Computed values

## Cl-Si(100) surface (2×1, 1 Cl on each dimer atom), etch step (*Si)2(*SiCl)SiCl + ClF3(g) → (*Si)2SiClF + *SiCl(ClF2) (ClF3 breaking the Si-Si dimer bond), 1.18 nm² supercell
r²SCAN+rVV10 results
d(Si–F) of the new bond in the product: 1.65 Å
d(Si–Cl) of the new bond in the product: 2.30 Å